DFT results

BaLu9 [P-6m2, No. 187] by PBE -> magnetisation 0.01 T, size of the spin polarisation at Fermi level 3 %, lead of parallel spins over the best other order 1 meV per magnetic atom